First-principles data

[PBEsol ΔSCF on r2SCAN+rVV10 geometries] clean m-HfO2(001), surface Hf atom (bonded to 6 O, and to N of the adsorbate; 1.1 Å below the adsorbate-free surface's top heavy atom) beside reacted SiMe3(NHSiMe3) (split into C3H10NSi (on Hf) and C3H9Si (on O)), adsorbate coverage of 0.95 per nm² (remark: its lab check passed, but had no case like this; the surface is metastable, as it has a lower form; its calibration, in a metal, may not carry over; other products may be lower; less sure for a transition metal in a compound): EB(Hf 4f7/2) (adsorbate-free surface E_vac = 0, calibrated to one experimental line) = 21.57 eV